crystal, space group, case, theory, remark, surface energy [J/m²], lab value
zinc blende cadmium sulfide, -, "(110) facet, 16.8-Å-thick slab", PET-OMat-S (machine-learned potential), -, 0.35, -
Mn2CoNi, P4/mmm, "(110) surface, 4.0 Å film", GGA-PBEsol, -, 2.43, -
orthorhombic platinum silicide, Pnma, "(010) facet, 9.0-Å-thick slab", GGA-PBEsol, -, 1.70, -
rhombohedral LaGaO3, R-3c, "(11-20) surface, 11.1 Å film", GGA-PBEsol, -, 1.09, -
B1 aluminum nitride, -, "(001) facet, 10.1-Å-thick slab", GGA-PBE, -, 1.33, -
indium antimonide (InSb), -, "(110) facet, 9.2-Å-thick slab", vdW-DF-C09, -, 0.53, -
MnPdNiAl, P4mm, "(110) surface, 8.3 Å film", GGA-PBE, -, 1.40, -
silicon disulfide (SiS₂), Pa-3, "(001) facet, 5.7-Å-thick slab", GGA-PBEsol, "doubtful: the cells may differ in a second way, such as a distortion that only some of them made, so their differences needn't come from the stated change", -0.37, -
Ag₂Sc, I4/mmm, "(110) facet, 5.0-Å-thick slab", PET-OMAD-S (machine-learned potential), -, 1.19, -
Ba₂PCl, R-3m, "(11-20) facet, 9.2-Å-thick slab", GGA-PBEsol, -, 0.60, -
Pt, Fm-3m, "(001) surface, 17.9 Å film", WC, doubtful: it includes the strain energy of another functional's geometry, 2.25, Pt (Fm-3m): mean surface energy 2.28 J/m² (polycrystal)
PdCoGe, P4/nmm, "(100) facet, 8.9-Å-thick slab", PET-OMat-S (machine-learned potential), -, 1.47, -